DFT results

Nb5Se2 in I4/mmm, (001) surface
functional: rev-vdW-DF2
workfunction: 4.29 eV

Zr2Ir3Si5 in Ibam, (010) surface
functional: DFT-r2SCAN
workfunction: 4.28 eV

orthorhombic La2Pd4Zn5 in #69, (133) facet
functional: RPBE
workfunction: 3.38 eV

orthorhombic BiSc3Te2 in #63, (310) facet
functional: DFT-PBEsol
workfunction: 4.03 eV

Hf4NiN2 in Cmcm, (023) surface, no spin
functional: DFT-r2SCAN
workfunction: 3.55 eV

tetragonal Gd4PbSb2 in #122, (001) facet
functional: r2SCAN+rVV10
workfunction: 3.73 eV

tetragonal Y2Cu2Ag in #127, (211) facet
functional: r2SCAN+rVV10
workfunction: 3.43 eV

tetragonal Ti3Co2 in #123, (110) facet
functional: DFT-r2SCAN
workfunction: 4.16 eV

LaPb2Bi2 in Cmcm, (010) surface
functional: DFT-r2SCAN
workfunction: 3.58 eV

orthorhombic ZrMoMn in #74, (121) facet
functional: DFT-r2SCAN
workfunction: 3.79 eV

monoclinic Sc6Se5S in #12, (10-1) facet
functional: DFT-r2SCAN
workfunction: 2.94 eV

tetragonal Th2Hg in #140, (332) facet
functional: DFT-r2SCAN
workfunction: 3.52 eV

orthorhombic LuFe2BC in #63, (112) facet
functional: DFT-r2SCAN
workfunction: 3.92 eV

tetragonal ZrPd6Bi in #123, (113) facet
functional: DFT-r2SCAN
workfunction: 4.51 eV

orthorhombic Ru2SiB2 in #65, (061) facet
functional: DFT-r2SCAN
workfunction: 4.90 eV

monoclinic Ba3CuGa2 in #15, (111) facet
functional: DFT-r2SCAN
workfunction: 1.84 eV

monoclinic Ni4Au2Si7 in #12, (113) facet, no spin
functional: DFT-r2SCAN
workfunction: 4.90 eV

CaBe2Ge2-type LaPt2Ge2, (100) facet
functional: r2SCAN+rVV10
workfunction: 4.13 eV

fcc Co, (331) facet
functional: DFT-r2SCAN
workfunction: 4.62 eV
measured: Co (fcc, Fm-3m): work function 5 eV

LaAgSb2 in P4/nmm, (111) surface
functional: DFT-r2SCAN
workfunction: 3.86 eV

SrPd2Tl2 in Pnma, (001) surface
functional: DFT-r2SCAN
workfunction: 3.17 eV

cubic Gd2Os in #225, (111) facet
functional: r2SCAN+rVV10
workfunction: 2.88 eV

hexagonal Ti3Nb2Ge3 in #193, (11-22) facet
functional: DFT-r2SCAN
workfunction: 4.07 eV

hexagonal Ho2RuIr3 in #194, (10-12) facet
functional: DFT-r2SCAN
workfunction: 3.60 eV